Crystal	Symmetry	Method	Remark	ΔE_mix vs. Cmcm La3IrO7 and Cmcm Y3IrO7 [meV/atom]
orthorhombic IrY2LaO7	Cmcm	DFT-PBEsol	doubtful: the cell and its end members may not have kept one structure	-24.77